First-principles data

Crystal, Space group, System, measured, Theory, Remark, Result
LaCo2Ga, P63/mmc, -, -, PBEsol+SOC, doubtful, density of states within about 0.2 eV of the Fermi energy 1.329 states/eV per atom
C28H22O2S4, P21/c, at 2 GPa, -, HSE06+D3(BJ), -, average electron effective mass 1.92 mₑ
Y₂Co₅P₂, No. 123, -, -, r²SCAN, doubtful, ΔE_f -0.5 eV/atom
W₃Hf₂Ta₃C₈, No. 10, in the unit cell of Cr₃Hf₂Ta₃C₈, -, HSE06, -, density of states within about 0.4 eV of the Fermi energy 0.225 states/eV per atom
wurtzite CdS, P63mc, "+2% biaxial strain in the (10-10) plane, other dimensions held", unstrained CdS (P63mc): static permittivity = 8.9 (300 K), PBEsol, doubtful, low-frequency dielectric constant 10
Li5PO, P4/mmm, -, -, HSE06, -, average electron effective mass 0.47 mₑ
Sc₃CoAg₂, No. 65, "+2.4% biaxial strain in (001), no Poisson relaxation", -, r²SCAN, -, theoretical band gap 0.0 eV
In₃Sc₂N₅, No. 12, -, -, LDA, -, theoretical band gap 1.3 eV
MgIn₇La₄Pt₂Li₂, No. 1, -1% biaxial strain parallel to (001), -, r²SCAN, -, cell parameter a 5.901 Å; unit-cell parameter b 8.746 Å; lattice parameter c 8.823 Å; density ρ 7.763 g/cm^3; average nearest-neighbor distance ⟨d_NN⟩ 2.870 Å; min. Li–1NN distance 2.752 Å
Ca₂ZnSeO₆, No. 148, -, -, HSE06, -, ΔE_f -1.9 eV/atom
LuVPO, No. 51, -1% biaxial strain parallel to (100), -, HSEsol, -, max. atomic spin moment m_s 2.105 Bohr magnetons; energy relative to the unstrained structure 2.916 meV atom⁻¹; mean in-plane stress σ_∥ (positive = tensile) -2.845 GPa
Ga₂S₂Te, No. 109, +1% uniaxial strain parallel to [100], -, HSE06, doubtful: the cell may not be fully relaxed, volume 26 A^3/atom